DFT results

formula, space group, case, experiment, theory, result
Ra2Si, Pnma, -, -, "r2SCAN, harmonic", "lowest optical phonon at Γ (negative if imaginary) by r2SCAN 30 cm⁻¹; highest phonon at Γ without the LO shift by r2SCAN 201 cm⁻¹; lowest phonon among the waves that double the cell (negative if imaginary) by r2SCAN 19 cm⁻¹; most imaginary phonon (negative, or 0 if there is none) by r2SCAN 0 cm⁻¹; top of the phonon spectrum by r2SCAN 209 cm⁻¹; mean phonon frequency by r2SCAN 89 cm⁻¹"
LuBi₂O₄Cl, No. 123, (001) facet, -, r2SCAN+rVV10, surface energy 0.56 J/m²
Sr3Sn2O7, Cmc21, -, -, r2SCAN, energy of formation -2.58 eV per atom
MoSi2-type Ti₂Zn, -, -, -, r2SCAN, volume 16.1 Å³ per atom
Na₈Ag₃, No. 166, -, -, "r2SCAN+rVV10, from the optical spectrum", plasma energy of the free electrons 4.68 eV
ScSe2, C2/m, -, -, Boltzmann equation in r2SCAN, "share of the lattice thermal conductivity that is tunnelling between modes at 300 K by the Boltzmann equation in r2SCAN 2.21 %; ratio of the best direction's lattice thermal conductivity to the worst's at 300 K by the Boltzmann equation in r2SCAN 2.73; lattice thermal conductivity in its worst direction at 300 K by the Boltzmann equation in r2SCAN 2.80 W/(m K); mean width of the phonons, as a share of their frequency, at 300 K by the Boltzmann equation in r2SCAN 1.55 %; mean lattice thermal conductivity at 300 K by the Boltzmann equation in r2SCAN 5.76 W/(m K); mean lattice thermal conductivity in r2SCAN at 300 K in grains of 50 nm 3.3 W/(m K)"
NiWO4, P2/c, -, -, r2SCANh, net moment 0.00 μB per atom
Sc3MoO6, R-3, -, -, r2SCAN+U, density 4.50 g/cm³; energy above competing phases 18 meV/atom
CdBe₄Te₅, No. 119, -, -, HSE06, computed least direct gap 2.48 eV
Rb₂SeCl₆, No. 225, -, density 3.07 g/cm³ (cubic I1_1), r2SCAN, density 3.00 g/cm³; energy above competing phases -90 meV/atom; cohesive energy 2.64 eV/atom
La₃SnO, No. 221, -, -, "Meep, on r2SCAN", contrast of the mask's dense lines 93.9 %; mask's difference in best focus between two pitches 14.7 nm
Cu2ZnGeSe2S2, C2, -, -, r2SCAN, density 5.04 g/cm³; energy above competing phases 12 meV/atom; cohesive energy 3.51 eV/atom